A Mg–Li defect pair (Mg_Al–Li_Al) in w-aluminum nitride (charge -1, spin 1, about Cs symmetry, nucleus: Al with 4 N at 1.87 to 1.91 Å, 5.0 Å from the atom with the most spin) was studied in DFT-HSE06 (remark: the isotropic part lacks core polarization), where its ²⁷Al principal hyperfine constant A_ii (smallest in magnitude) equals -10.6 MHz, its principal ²⁷Al hyperfine coupling of second-largest magnitude equals -12.4 MHz and its principal ²⁷Al hyperfine coupling of largest magnitude equals -12.6 MHz.